Calculated properties

amorphous HfO2 with 6.7 OH per nm², surface O atom (bonded to 2 Hf, and to Ga of the adsorbate; 1.7 Å below the adsorbate-free surface's top heavy atom) beside intact adsorbed GaCl3, coverage 0.84 per nm²
functional: r2SCAN+rVV10
remark: one small patch, and a learned potential made the glass; a bond of the surface opens
minimum O–Hf bond length: 2.11 Å
length of the longest oxygen–hafnium bond: 2.18 Å
r(O_surf–Ga_ads): 1.84 Å